[HSE06 under pressure (with r2SCAN+rVV10's cells and pressures)] orthorhombic Ba4AsCl5 [Immm]: derivative of the minimum direct HSE06 bandgap with respect to ln V = 1.52 eV
[HSE06 under pressure (with r2SCAN's cells and pressures)] triclinic Cs34Sr7S24 [P1]: derivative of the minimum direct HSE06 bandgap with respect to ln V = -1.98 eV
[HSE06 under pressure (with r2SCAN+rVV10's cells and pressures)] tetragonal Rb2NaLiTe2 [P4/nmm]: derivative of the minimum direct HSE06 bandgap with respect to ln V = -3.09 eV
[HSE06 under pressure (with r2SCAN's cells and pressures)] trigonal Th2N2Se [P-3m1]: derivative of the minimum direct HSE06 bandgap with respect to ln V = -1.24 eV